Calculated properties

[r2SCAN+U] KCoO2 [P4/nmm]: D_calc = 3.78 g/cm3, formation energy ΔEcp relative to the most competing phases = -36 meV atom⁻¹ [experiment: density 3.65 g/cm³ (tetragonal, powder, directly measured, not X-ray density)]
[DFT (r2SCAN)] Fe5N [I4/m]: magnetization M = 2.24 μB/atom